* AgNbS₄ in P1: r²SCAN shifted to the HSE06 gap refractive index for 589 nm light polarised at an angle of 41° to the b-axis 2.96, n(589 nm) at 16° from c 3.20, refractive index at 589 nm in a direction 12° from the a axis 4.20